DFT results

| crystal | space group | method | remark | result |
|---|---|---|---|---|
| rhombohedral Hf3 N8 Sc5 | R-3m, no. 166 | DFT (r2SCAN) | - | formation energy per atom -2.15 eV atom⁻¹ |
| triclinic Ag15 Al16 K1 Se24 Te8 (112) surface | P1, no. 1 | DFT (r2SCAN) | perhaps lowered by a distortion | surface energy per unit area 0.39 J m⁻² |